First-principles data

Within r2SCAN+rVV10, the ligand transfer O* + PF5 → O-PF4* + F*, which hands F to a top Sn atom (originally bonded to 5 O) on bare rutile SnO2(110) (1.29 nm² cell) (remark: sensitive to the slab's thickness) is found to have a bond length of the newly formed F–Sn bond in the product state of 1.93 Å and a bond length of the newly formed P–O bond in the product state of 1.67 Å.